First-principles data

formula & symmetry & system & method & remark & result & experimental value \\
\hline
C14 V₂Zr & - & - & DFT-PBEsol & - & density of states within about 0.4 eV of the Fermi level 1.552 states/eV per atom & - \\
Al₅S₈ & F4̄3m & (001)-oriented surface, 14.7 Å thick layer & optB88-vdW & - & density of states within about 0.2 eV of the Fermi level 0.373 states/eV per atom & - \\
Mg2YAu & F-43m & - & DFT-HSE06 & - & density of states within about 0.4 eV of the Fermi level 0.396 states/eV per atom & - \\
AsCdSbSn & R3m & (112̄0)-oriented surface, 4.4 Å thick layer & MS-PBEl & - & calculated band gap 0.89 eV & - \\
Se₂Ti & P6₃/mmc & 2D sheet, 2 ML & r2SCAN+D3(BJ) & - & mean distance to the nearest neighbour 2.558 Å; height between the outermost atoms 9.313 Å; mean spacing of the layers 6.176 Å & - \\
Ga6PAs2Sb3 & P3m1 & neutral O interstitial, 48-atom cell & B3PW91 & doubtful & calculated gap between filled and empty levels 0.107 eV & - \\
AgAl₂Ni₃ & P4/mmm & - & WC & - & density of states within about 0.4 eV of the Fermi level 0.475 states/eV per atom & - \\
Mo₃Nb₄W₂ & P3̄m1 & (112̄0)-oriented surface, 4.5 Å thick layer & DFT-HSE06 & doubtful: it includes the strain energy of another functional's geometry & surface energy 3.02 J/m2 & - \\
Pd₃Sc₂Sn₂ & R3m & - & DFT-PBEsol & - & density of states within about 0.4 eV of the Fermi level 0.590 states/eV per atom & - \\
O₃PbSn & R3̄c & (112̄0)-oriented surface, 8.7 Å thick layer & DFT-HSE06 & - & ionization energy 6.24 eV & - \\
ScMnGe & P31m & neutral Sc-on-Mn antisite, 27-atom cell & DFT-r2SCAN & - & mean outward shift of the defect site's first shell of neighbours 0.054 Å; largest shift of a host atom 0.113 Å & - \\
alpha-quartz SiO2 & P3221 & Mg substituting for Si, 1 in 9 & PBEsol+SOC & - & calculated widest gap near the Fermi level 4.324 eV; calculated gap between filled and empty levels 0.604 eV & undoped SiO2 (quartz, P3121): band gap = 9.0 eV (approximate) \\
Ba2WAlO6 & Fm-3m & Zn substituting for Al, 1 in 4 & DFT (LDA) & doubtful: it includes the strain energy of another functional's geometry & substitution energy 2.66 eV & - \\
BaInPdSn₂ & I4mm & (100)-oriented surface, 9.7 Å thick layer & r2SCAN+SOC & doubtful: it includes the strain energy of another functional's geometry & surface energy 0.67 J/m2 & - \\
B₂BaO₆Pb & R3̄ & F on the O site (F_O), 1 of 24 replaced & r2SCAN+rVV10 & doubtful: it includes the strain energy of another functional's geometry & substitution energy -0.60 eV & - \\
Bi₃SiTe₄Y₈ & R3̄m & neutral vacancy on the Y sublattice (V_Y) (next to 3 Bi and 3 Te), 32 atoms per supercell, pure elements as reference & DFT-r2SCAN & - & formation energy 1.63 eV & - \\